First-principles data

Calculations on vanadium replacing silicon at the Shockley partial of 90° character in elemental silicon (Fd-3m) (Burgers vector 1/6⟨112⟩, line along ⟨110⟩, glide plane (111), core structure: glide set, with the single-period reconstruction, one defect per 15.4 Å of line) with r²SCAN yield a d_min(V–X) in bulk, X = any neighboring atom, charge state -1 of 2.43 Å, a q_Löwdin(V), bulk, defect charge -1 of 0.72 e and a m_Hirshfeld(V) in the bulk, q = -1 of 1.90 μB.